First-principles data

| crystal | space group | theory | E_form [eV/atom] |
|---|---|---|---|
| orthorhombic Ni7Ti2 | No. 69 | r²SCAN | -0.30 |